r²SCAN gives Pd4Cu5Au (P4/mmm, #123) a density of states at the Fermi energy including spin-orbit interaction of 0.29 per eV per atom.